compound & symmetry & functional & result \\
\hline
Ta$_2$SrRb$_2$O$_7$ & I4/mmm & r2SCAN shifted to the HSE06 gap & ordinary index n$_o$ at 589 nm (E ⊥ c) 1.97; refractive index n$_c$ at 589 nm 2.02 \\
NpRb$_4$I$_7$ & C2/m & r2SCAN+U & mean Bader atomic volume of rubidium 31.6 Å^3; mean Bader atomic volume of neptunium 23.3 Å^3; mean Bader atomic volume of iodine 59.2 Å^3 \\
CrMoB & Pnma & r2SCAN meta-GGA & molybdenum 4d occupation number per atom 5.1; centroid of the occupied Mo 4d PDOS (E$_F$ = 0) -3.47 eV; chromium 3d occupation number per atom 5.1; centroid of the occupied Cr 3d PDOS (E$_F$ = 0) -2.79 eV; boron 2p occupation number per atom 2.5; centroid of the occupied B 2p PDOS (E$_F$ = 0) -4.15 eV \\
Be$_2$ZnSe$_3$ & Cc & r2SCAN shifted to the HSE06 gap & photon energy hν at the 1 per micron onset of direct absorption 4.10 eV; calculated E$_{onset}$ − E$_g$ 0.57 eV; photon energy hν at the 10 per micron onset of direct absorption 4.67 eV; α at 589 nm (direct transitions only) 0.00 per μm; limiting efficiency of a 0.5-micrometre-thick solar cell based on the direct absorption spectrum 0.0 % \\
Rh$_3$Ca$_2$O$_8$ & C2/m & r2SCAN meta-GGA & m$_e$* 6.40 m0 \\
LaRuSn & C2/m & r2SCAN meta-GGA & unscreened plasma energy of the conduction electrons 2.42 eV; smallest eigenvalue of the unscreened plasma frequency tensor 2.06 eV; first (lowest) plasmon energy 14.49 eV; solar-weighted absorptance of an optically thick sample 49 %; T$_{vis}$ of a 10 nm film 24 %; width of the energy range where the principal components of Re ε differ in sign 0.00 eV \\
Y2AgAu3 & P-3m1 & r2SCAN meta-GGA & cell volume per atom 21 A^3/atom \\
Ge8Se7S & P-1 & r2SCAN+rVV10 shifted to the HSE06 gap & calculated E$_{onset}$ − E$_g$ 0.51 eV; photon energy hν at the 10 per micron onset of direct absorption 2.19 eV; α at 589 nm (direct transitions only) 7.3 per μm; limiting efficiency of a 0.5-micrometre-thick solar cell based on the direct absorption spectrum 20.6 % \\
SnSc$_3$O & P4/mbm & r2SCAN meta-GGA & Sn-site V$_{zz}$ 9.35 ×10²¹ V/m²; η$_Q$(Sn) 0.68; O-site V$_{zz}$ 2.33 ×10²¹ V/m²; η$_Q$(O) 0.00; modulus of the oxygen nuclear quadrupole coupling e²Qq/h 1.44 MHz; frequency of the uppermost O NQR line 0.433 MHz \\
Sn$_2$TeSe & R3m & HSE06 hybrid DFT & calculated band-gap energy (incl. SOC) 0.00 eV \\
YSn2 & Cmcm & r2SCAN meta-GGA & elastic stiffness C11 112 GPa; elastic stiffness C12 39.7 GPa; elastic stiffness C13 56.3 GPa; elastic stiffness C22 81.5 GPa; elastic stiffness C23 34.5 GPa; elastic stiffness C33 125 GPa \\
Al$_3$Ir$_2$La & P6/mmm & r2SCAN meta-GGA & cell volume per atom 18 A^3/atom \\
GeClF & P1 & r2SCAN+rVV10 & mean Bader atomic volume of germanium 19.3 Å^3; mean Bader atomic volume of chlorine 30.6 Å^3; mean Bader atomic volume of fluorine 14.4 Å^3 \\
Y2Au15In2 & R-3m & r2SCAN meta-GGA & lightness in the CIE L*a*b* color space 82; redness (a*) 1; CIE b* 10; CIELAB chroma C* 10 \\
CePtSnH2 & P63/mmc & r2SCAN meta-GGA & magnetic moment at the Ce site 0.94 μ_B \\
CuLaCaSeS$_2$ & Cmcm & r2SCAN+SOC & spin-splitting energy ΔE (VB) 0.00 meV; linear spin-splitting coefficient for holes 0.00 eV Å; conduction band spin-splitting energy 0.00 meV; spin-splitting strength α in the conduction band 0.00 eV Å \\
Pb6In10S21 & C2/m & r2SCAN+SOC & spin-splitting energy ΔE (VB) 0.00 meV; linear spin-splitting coefficient for holes 0.00 eV Å; conduction band spin-splitting energy 0.00 meV; spin-splitting strength α in the conduction band 0.00 eV Å \\
PtLi$_2$H$_2$ & Immm & r2SCAN meta-GGA & real part of the dielectric function at 633 nm -6.7; optical dielectric constant (imaginary part, 633 nm) 2.8 \\
La$_8$SiSe$_4$S$_3$ & R$\bar{3}$m & r2SCAN+rVV10 & centroid of the occupied Se 4p PDOS (E$_F$ = 0) -4.18 eV; sulfur 3p occupation number per atom 4.5; centroid of the occupied S 3p PDOS (E$_F$ = 0) -4.65 eV \\
ScVO3 & Pnma & r2SCAN+U & largest local spin moment inside an integration sphere 1.51 μ_B; mean spin splitting ⟨ΔE$_s$⟩ of the filled bands (topmost 1 eV) 0.003 eV; mean spin-splitting energy over the first 1 eV of the unoccupied bands 0.005 eV; energy of the lowest competing magnetic order relative to the lowest altermagnetic order 0.3 meV per magnetic atom \\
PdAg$_2$Tl$_2$O$_6$ & C2/m & r2SCAN shifted to the HSE06 gap & refractive index n for 589 nm light polarised at 31° to the c axis 2.56; refractive index at 589 nm in a direction 30° from the a axis 2.84; refractive index for 589 nm light polarised parallel to the b-axis 2.88 \\
SrCoP$_2$O$_8$ & P$\bar{1}$ & HSE06 hybrid DFT & maximum absolute local magnetic moment on Co (atomic-sphere integration) 2.62 μ_B; maximum absolute local magnetic moment on O (atomic-sphere integration) 0.16 μ_B \\
RbNaHg2Br6 & R-3 & r2SCAN+rVV10 & enthalpy of formation -1.1 eV atom⁻¹ \\
NdIBr$_2$ & C2/m & r2SCAN+rVV10 & NN Nd–Br separation 2.89 Å; NN Nd–I separation 3.12 Å \\
Y3Mg3RhCuGa & P-6 & r2SCAN meta-GGA & density of states at the Fermi level 0.73 per eV per atom \\
NiSbO4 & Imma & r2SCAN+U & T$_C$ 28 K; mean-field estimate of the ordering temperature 40 K; Weiss temperature 40 K; spin-wave bandwidth 41 meV; D$_{sw}$ 68 meV Å²; exchange stiffness 0.36 pJ/m \\
C$_{12}$H$_{16}$F$_6$N$_2$O$_4$V$_2$ & P$\bar{1}$ & r2SCAN+rVV10 & NN V–F separation 1.91 Å \\
Pt$_5$Ni$_2$Ta & Pbam & r2SCAN meta-GGA & density of states at the Fermi level 0.69 per eV per atom \\
TiNb2Pd & P4mm & r2SCAN meta-GGA & enthalpy of formation -0.2 eV atom⁻¹ \\
Ta$_2$TiSb & P4$_2$/mmc & r2SCAN meta-GGA & cell volume per atom 18 A^3/atom \\
Al$_3$Ga$_2$Hf & P$\bar{4}$m2 & r2SCAN meta-GGA & Hf-site V$_{zz}$ -16.9 ×10²¹ V/m²; η$_Q$(Hf) 0.00; modulus of the hafnium nuclear quadrupole coupling e²Qq/h 1379 MHz; frequency of the uppermost Hf NQR line 296 MHz; Ga-site V$_{zz}$ 8.51 ×10²¹ V/m²; η$_Q$(Ga) 0.48 \\
CoBi$_{12}$O$_{20}$ sillenite & - & r2SCAN+U & magnetic moment 0.2 Bohr magnetons per atom \\